- La3Au3As2PH3 (R3): r²SCAN+rVV10 E_form -0.93 eV per atom
- Ca2Ir2GaAl (C2/c): r²SCAN N(E) within ~0.4 eV of EF 0.377 states/eV per atom
- Zn3Cd3Sn5GeAs12 (P1): MACE-MPA-0 (machine-learned potential) Voigt–Reuss–Hill shear modulus 19.30 GPa, Hill Young's modulus EH 51.73 GPa, frequency of the highest optical mode at Γ in the computed cell 230.8 cm-1, ΔH_mix relative to ZnCdGe2As4 (P1) and ZnCdSn2As4 (P1) 2.889 meV per atom, Poisson's ratio (Voigt–Reuss–Hill average) 0.340, polycrystalline P-wave velocity 3.872 km s⁻¹
- orthorhombic MgPd2Au5 (Pbam), Ni_Pd, 1 of 8 replaced: HSE N(E) within ~0.4 eV of EF 0.225 states/eV per atom